{"formula": "Lu2O3", "sg": "C2/m", "xc": "PBE0", "total magnetic moment per atom [μB per atom]": 0.00}
{"formula": "As2Te2Se", "sg": "C2/m", "xc": "r2SCAN+D4", "volume per atom [Å³/atom]": 28.1}